First-principles data

## tetragonal Ti5Te4 (110)/orthorhombic SnS (100) stack
r²SCAN+rVV10 results
remark: this method failed a lab check: work of separation
W_sep: 0.41 J/m2

## antifluorite Li2O (111)/rhombohedral GeSb2Te4 (0001) stack
r²SCAN+rVV10 results
W_sep: 0.29 J/m2
minimum atom–atom distance between film and substrate: 2.87 angstrom
dipole potential step across the interface: -0.54 eV

## cubic ZrO2 (110) covered by trigonal CdAs2O6 (10-10)
r²SCAN+rVV10 with HSE06 band edges results
valence band discontinuity ΔE_v (positive if higher in CdAs2O6): -0.91 eV
conduction band discontinuity ΔE_c (positive if higher in CdAs2O6): -1.68 eV

## interface between Be5Au and Ga2AsSb (001)
r²SCAN results
interfacial energy per unit area (γ_int): 0.78 J/m2